DFT results

| Formula | Symmetry | Theory | Remark | Result |
|---|---|---|---|---|
| W3NbGeSi7 | P4mm, No. 99 | vdW-DF3-opt2 | - | electronic DOS in a window of about ±0.4 eV centered on the Fermi energy 0.208 states/eV per atom |
| MnZn4 | Im-3m, No. 229 | r²SCAN | not the ground state | electronic DOS in a window of about ±0.4 eV centered on the Fermi energy 0.586 states/eV per atom; highest phonon frequency at q = 0 for the cell used in the calculation 302.9 cm⁻¹; maximum site-projected spin moment 3.434 μ_B |